According to vdW-DF2, Au₃C₆N₆PdRb (P312) (keeping the KPdAu₃C₆N₆ lattice) (remark: doubtful: the average over energy may be far from the value at the Fermi level itself, and can even change the other way) has a density of states within about 0.4 eV of the Fermi energy of 0.330 states/eV per atom.

According to r²SCAN, MgNi2Te3 (P6322) (-0.8% biaxial strain in the (0001) plane) has a density of states within about 0.4 eV of the Fermi energy of 0.581 states/eV per atom, an energy difference ΔE with respect to the unstrained lattice of 0.958 meV atom⁻¹ and a direction-averaged in-plane stress σip (positive for tension) of -0.846 GPa.

At the HSE12s+SOC level, Bi₂P₂Ti₃Zr (P6̄m2) shows a density of states within about 0.4 eV of the Fermi energy of 0.353 states/eV per atom.

At the GGA-PBEsol level, Au₃Ir₃Mo₂ (Pmmn) shows a density of states within about 0.4 eV of the Fermi energy of 0.816 states/eV per atom.

According to vdW-DF3-opt2, TiCoSi (Pnma) (-2% uniaxial strain along [100]) has a density of states within about 0.4 eV of the Fermi energy of 0.772 states/eV per atom.

At the r²SCAN level, Co₁₆FeMo (C2/m) shows a density of states within about 0.4 eV of the Fermi energy of 0.850 states/eV per atom, an electron spin polarization in an energy window around EF of -46.23 % and a largest local spin magnetic moment μ_spin of 2.990 μ_B.

According to r²SCAN, Fe₂Hf₃Ni (P4/mmm) has a density of states within about 0.4 eV of the Fermi energy of 0.694 states/eV per atom.

At the r²SCAN level, Ta5Ni (P63/mmc) shows a density of states within about 0.4 eV of the Fermi energy of 0.846 states/eV per atom.

According to HSE, LiZrCoPb (P42/mmc) has a density of states within about 0.4 eV of the Fermi energy of 0.339 states/eV per atom, an electron spin polarization in an energy window around EF of -15.06 % and a largest local spin magnetic moment μ_spin of 1.703 μ_B.

At the r2SCAN+rVV10 level, CdCrGa₂Rh₄ (P4/mmm) (remark: doubtful: the average over energy may be far from the value at the Fermi level itself, and can even change the other way) shows a density of states within about 0.4 eV of the Fermi energy of 0.423 states/eV per atom.

According to GGA-PBEsol, Au₂V (Cmcm) (biaxially strained by -1% in the (001) plane) has a density of states within about 0.4 eV of the Fermi energy of 0.934 states/eV per atom, a largest local spin magnetic moment μ_spin of 1.817 μ_B, an energy difference ΔE with respect to the unstrained lattice of 2.945 meV atom⁻¹ and a direction-averaged in-plane stress σip (positive for tension) of -3.942 GPa.

At the rev-vdW-DF2 level, CuSn3O4 (P4mm) (+1% biaxial strain in the (001) plane) shows a density of states within about 0.4 eV of the Fermi energy of 0.254 states/eV per atom, an energy difference ΔE with respect to the unstrained lattice of 1.723 meV atom⁻¹ and a direction-averaged in-plane stress σip (positive for tension) of 1.728 GPa.

At the HSE06+D3(BJ) level, HfTi4Te10 (P-3m1) shows a density of states within about 0.4 eV of the Fermi energy of 0.299 states/eV per atom.

At the GFN1-xTB (tight binding) level, MoNbReSe₈W (Pmm2) (biaxially strained by -0.75% in the (010) plane) shows a density of states within about 0.4 eV of the Fermi energy of 0.470 states/eV per atom, an energy difference ΔE with respect to the unstrained lattice of 0.641 meV atom⁻¹ and a direction-averaged in-plane stress σip (positive for tension) of -0.920 GPa.

According to SG4, Pd₄TaV₃ (Fmm2) has a density of states within about 0.4 eV of the Fermi energy of 0.927 states/eV per atom.

According to LDA, Mg7CuO8 (R-3m) has a density of states within about 0.4 eV of the Fermi energy of 0.175 states/eV per atom, an electron spin polarization in an energy window around EF of -82.00 % and a largest local spin magnetic moment μ_spin of 0.581 μ_B.